Computed values

formula & space group & case & method & remark & result \\
\hline
NH2NH adsorbed on Ru(0001) precovered with 1.3 dmbd per nm² & - & 1.59 nm² cell, dmbd: 2,3-dimethylbutadiene & rev-vdW-DF2 & this method missed its lab check on clean surfaces; the clean surface's cell may differ in width & change in adsorption energy from the clean surface (positive if weaker) 0.24 eV \\
homogeneous gas-phase protolytic reaction between Co(CH₂CHCH₂)(CO)₃ and N₂H₄ producing Co(NH₂NH)(CO)₃ and CH₃CHCH₂ & - & - & PW6B95-D3(BJ)//ωB97X-D3(BJ) & the same calculation in ωB97M-V missed its lab check on activation energies & activation enthalpy at 298 K (from separated reactants, singlet path) 95.2 kJ/mol \\
monoclinic HfO₂ & - & V_{Hf}-Hᵢ associate, charge -3, C1 symmetry, local vibrational mode: the highest of 2, mainly a stretch of O-H & DFT-r2SCAN & - & share of the mode's kinetic energy (on the defect's H) 0.94; share of the mode's kinetic energy (on an O 0.99 Å from the defect's H) 0.06 \\
TaCl2 adsorbed on Al-terminated Al3Ta(110) & - & - & rev-vdW-DF2 & - & shortest bond from adsorbate Ta to surface Ta 2.70 Å; shortest bond from adsorbate Ta to surface Al 2.85 Å; Ta-Cl bond length within the adsorbate 2.35 Å \\
bixbyite In2O3 & Ia-3 & H on O's site & DFT-r2SCAN & - & distance from the H atom to its nearest neighbour, In (charge +1) 2.07 Å; displacement of the H atom from the lattice site (charge +1) 0.16 Å \\
amorphous Si3N4 with 4.3 NH2 and 4.3 NH per nm² & - & reaction [C5HF6O2]* + Mo(CO)6 → [C5HF6O2]Mo(CO)5* + CO at a full inhibitor layer of hexafluoroacetylacetone (enol) (bound by Hhfac + NH2* → C5HO2F6* + NH3; 1.7 per nm²), 1.16 nm² cell, gas at 10 Pa & transition-state theory on optB88-vdW//r2SCAN+rVV10 & not checked against measurements; its edge-sharing tetrahedra may be unusually reactive; one patch of a glass that a learned potential made; the slab has a lower form; with estimated vibrations & log10 of the net rate per site in s⁻¹, ignoring competing reactions (150 °C) -13.4; log10 of the net rate per site in s⁻¹, ignoring competing reactions (250 °C) -10.9; log10 of the net rate per site in s⁻¹, ignoring competing reactions (350 °C) -9.2 \\
interstitial C near the interface of SiO2 on the polar faces of 4H-SiC & - & 4.2 Å into the 4H-SiC from interface 1, the Si face, (0001), of 4H-SiC against SiO2, bonded to 1 C + 2 Si at charge +2, bonded to 1 C + 3 Si at charge -2 & DFT-HSE06 & one site in one model; a lower state of another sort isn't counted; this method missed its lab check & vertical level above valence band of 4H-SiC (charge +2 to +1) 1.25 eV; relaxation energy after the vertical transition (charge +2 to +1) 0.51 eV; vertical level above valence band of 4H-SiC (charge +1 to +2) 0.25 eV; relaxation energy after the vertical transition (charge +1 to +2) 0.48 eV; mass-weighted displacement ΔQ between the charge states (+2/+1) 0.9 amu^½ Å \\
an isolated pair of neutral Sc and Tl atoms & - & lowest electronic state found, relative to the separate atoms & scalar-relativistic ωB97M-V & not checked against measurements; lacks spin-orbit coupling, which matters here & interaction energy (1.6 Å apart) 18.81 eV; interaction energy (1.8 Å apart) 8.878 eV; interaction energy (2 Å apart) 4.071 eV; interaction energy (2.2 Å apart) 1.497 eV; interaction energy (2.4 Å apart) 0.214 eV; interaction energy (2.6 Å apart) -0.344 eV \\